amorphous Ta40W35Si25 with one Ta atom replaced by Si (averaged over the different sites) was studied in RPBE on r2SCAN geometries (remark: not checked against measurements; a learned potential made the glass; only 2 sites gave a value; sites were chosen for an easy hop of the host's atom), where its barrier to hop into a neighbouring Ta vacancy equals 0.12 eV.

Within RPBE on r2SCAN geometries, amorphous Ta50N32O18 with one Ta atom replaced by Bi (averaged over the different sites) (remark: not checked against measurements; a learned potential made the glass; some hops end in hardly any well; only 2 sites gave a value; sites were chosen for an easy hop of the host's atom) is found to have a barrier to hop into a neighbouring Ta vacancy of 0.85 eV.

Within PBEsol on r2SCAN geometries, amorphous Ta40W35Si25 with one Ta atom replaced by P (averaged over the different sites) (remark: not checked against measurements; a learned potential made the glass; only 1 site gave a value; sites were chosen for an easy hop of the host's atom) is found to have a barrier to hop into a neighbouring Ta vacancy of 0.26 eV.

Within RPBE on r2SCAN geometries, amorphous Ta4N5 with one Ta atom replaced by Be (averaged over the different sites) (remark: not checked against measurements; a learned potential made the glass; some hops don't start from their lowest state; only 2 sites gave a value; sites were chosen for an easy hop of the host's atom) is found to have a barrier to hop into a neighbouring Ta vacancy of 0.30 eV.

amorphous Ta50Si20N30 with one Ta atom replaced by K (averaged over the different sites) was studied in DFT (r2SCAN) (remark: not checked against measurements; a learned potential made the glass; some hops end in hardly any well; only 1 site gave a value; sites were chosen for an easy hop of the host's atom), where its barrier to hop into a neighbouring Ta vacancy equals 0.88 eV and its activation energy of the vacancy hop relative to Ta's own (barrier difference less binding) equals -1.97 eV.